First-principles data

ωB97M-V/SMD//B3LYP-D4 run on first transition state in the aqueous cleavage of the Si-O bond of SiH3-OH by acid hydrolysis with H3O⁺, 3 further explicit waters, etchant at 1 mol/L, associative path; at this point: Si-O forms and H transfer finished: bond order (Wiberg) of the Si–O linkage to the departing fragment = 0.60, IAO net charge q(Si) of the central atom = 1.01 e, IAO charge on the leaving O = -0.79 e, Wiberg bond order (WBO) of the forming silicon–oxygen bond = 0.14
ωB97M-V/SMD//B3LYP-D4 run on intermediate (INT) along the aqueous-phase pathway for Si–O bond breaking by F⁻ in the Si(OH)2F-OSi(OH)3 cluster model of SiO2, no further explicit waters, etchant at 1 mol/L, associative path; at this point: adduct finished: bond order (Wiberg) of the Si–O linkage to the departing fragment = 0.65, IAO net charge q(Si) of the central atom = 1.95 e, IAO charge on the leaving O = -1.03 e
ωB97M-V/SMD//B3LYP-D4 run on the first transition state in the aqueous cleavage of the Si-O bond of SiF3-OGa(OH)2(H2O) (a cluster model of a silicate of Ga) by water (helped by H3PO4), 3 further explicit waters, etchant at 1 mol/L, associative path; at this point: Si-O forms finished: bond order (Wiberg) of the Si–O linkage to the departing fragment = 0.83, IAO net charge q(Si) of the central atom = 2.05 e, IAO charge on the leaving O = -1.01 e, Wiberg bond order (WBO) of the forming silicon–oxygen bond = 0.22
ωB97M-V/SMD//B3LYP-D4 run on first intermediate in the aqueous cleavage of the Si-O bond of Si(NH2)2(OH)-OSiH3 (a cluster model of silicon oxynitride) by HF with H3PO4, 3 further explicit waters, etchant at 1 mol/L, its parts already together, associative path; at this point: adduct finished: bond order (Wiberg) of the Si–O linkage to the departing fragment = 0.71, IAO net charge q(Si) of the central atom = 1.87 e, IAO charge on the leaving O = -1.01 e, Si–F Wiberg index for the newly created bond = 0.49
ωB97M-V/SMD//B3LYP-D4 run on the first transition state in the aqueous cleavage of the Si-O bond of Si(OH)2-O in the ring Si(OH)2O(SiH2O) (a cluster model of strained SiO2) by water (helped by NH3), 3 further explicit waters, etchant at 1 mol/L, associative path; at this point: Si-O forms and H transfer finished: bond order (Wiberg) of the Si–O linkage to the departing fragment = 0.65, IAO net charge q(Si) of the central atom = 1.88 e, IAO charge on the leaving O = -1.05 e, Wiberg bond order (WBO) of the forming silicon–oxygen bond = 0.15
ωB97M-V/SMD//B3LYP-D4 run on intermediate in the aqueous cleavage of the Si-O bond of Si(CH2CH2CF3)(CH3)2-OSiH3 (a cluster model of a silylated oxide or low-k film) by acid hydrolysis with H3O⁺, 3 further explicit waters, etchant at 1 mol/L, associative path; at this point: adduct finished: bond order (Wiberg) of the Si–O linkage to the departing fragment = 0.34, IAO net charge q(Si) of the central atom = 1.50 e, IAO charge on the leaving O = -0.85 e
ωB97M-V/SMD//B3LYP-D4 run on intermediate in the aqueous cleavage of the Si-O bond of Si(OSiH3)(OH)F-OSiH3 (a cluster model of SiO2) by HO2⁻ (keeping its O-O bond), 3 further explicit waters, etchant at 1 mol/L, associative path; at this point: adduct finished: bond order (Wiberg) of the Si–O linkage to the departing fragment = 0.66, IAO net charge q(Si) of the central atom = 1.89 e, IAO charge on the leaving O = -1.02 e
ωB97M-V/SMD//B3LYP-D4 run on sixth transition state in the aqueous cleavage of the Si-O bond of Si(NH2)2(OH)-OSiH3 (a cluster model of silicon oxynitride) by HF with HCl, 3 further explicit waters, etchant at 1 mol/L, its parts already together, associative path; at this point: H transfer finished: bond order (Wiberg) of the Si–O linkage to the departing fragment = 0.43, IAO net charge q(Si) of the central atom = 1.83 e, IAO charge on the leaving O = -0.91 e
ωB97M-V/SMD//B3LYP-D4 run on second intermediate in the aqueous cleavage of the Si-O bond of SiF3-OSi(OH)3 (a cluster model of SiO2) by acetic acid, 3 further explicit waters, etchant at 1 mol/L, associative path; at this point: adduct finished: bond order (Wiberg) of the Si–O linkage to the departing fragment = 0.53, IAO net charge q(Si) of the central atom = 1.95 e, IAO charge on the leaving O = -1.01 e
ωB97M-V/SMD//B3LYP-D4 run on first transition state in the aqueous cleavage of the Si-O bond of Si(CH2OH)(OH)2-OSiH3 (a cluster model of a low-k film or a silane's monolayer) by OH⁻, 3 further explicit waters, etchant at 1 mol/L, associative path; at this point: Si-O forms and H transfer finished: bond order (Wiberg) of the Si–O linkage to the departing fragment = 0.64, IAO net charge q(Si) of the central atom = 1.76 e, IAO charge on the leaving O = -1.03 e, Wiberg bond order (WBO) of the forming silicon–oxygen bond = 0.21
ωB97M-V/SMD//B3LYP-D4 run on first intermediate in the aqueous cleavage of the Si-O bond of SiF3-OAl(OH)3⁻ (a cluster model of a silicate of Al) by H3PO4, 3 further explicit waters, etchant at 1 mol/L, associative path; at this point: adduct finished: bond order (Wiberg) of the Si–O linkage to the departing fragment = 0.82, IAO net charge q(Si) of the central atom = 1.97 e, IAO charge on the leaving O = -1.08 e
ωB97M-V/SMD//B3LYP-D4 run on INT2 structure on the aqueous-phase pathway for Si–O scission of Si(OSiH3)F2-OSiH3 (a molecular model of SiO2) by the HF2⁻ anion, 6 further explicit waters, etchant at 1 mol/L, associative path; at this point: adduct finished: bond order (Wiberg) of the Si–O linkage to the departing fragment = 0.52, IAO net charge q(Si) of the central atom = 1.94 e, IAO charge on the leaving O = -1.01 e
ωB97M-V/SMD//B3LYP-D4 run on first intermediate in the aqueous cleavage of the Si-O bond of Si(OH)F2-OH by H2PO4⁻, 3 further explicit waters, etchant at 1 mol/L, associative path; at this point: adduct finished: bond order (Wiberg) of the Si–O linkage to the departing fragment = 0.67, IAO net charge q(Si) of the central atom = 1.96 e, IAO charge on the leaving O = -0.88 e
ωB97M-V/SMD//B3LYP-D4 run on second transition state in the aqueous cleavage of the Si-O bond of SiF-O at a corner of the cube Si8O12, whose other corners bear H (a cluster model of SiO2) by F⁻, 3 further explicit waters, etchant at 1 mol/L, associative path; at this point: Si-O breaks finished: bond order (Wiberg) of the Si–O linkage to the departing fragment = 0.12, IAO net charge q(Si) of the central atom = 2.04 e, IAO charge on the leaving O = -1.04 e
ωB97M-V/SMD//B3LYP-D4 run on third TS in the Si-O bond-breaking reaction between HF2⁻(aq) and the SiO2 model cluster Si(OSiH3)F2-OSiH3, 2 further explicit waters, etchant at 1 mol/L, associative path; at this point: H transfer finished: bond order (Wiberg) of the Si–O linkage to the departing fragment = 0.46, IAO net charge q(Si) of the central atom = 1.95 e, IAO charge on the leaving O = -0.94 e
ωB97M-V/SMD//B3LYP-D4 run on fourth intermediate in the aqueous cleavage of the Si-O bond of SiF3-OAl(OH)3⁻ (a cluster model of a silicate of Al) by HF, 3 further explicit waters, etchant at 1 mol/L, associative path; at this point: adduct finished: bond order (Wiberg) of the Si–O linkage to the departing fragment = 0.39, IAO net charge q(Si) of the central atom = 1.98 e, IAO charge on the leaving O = -0.86 e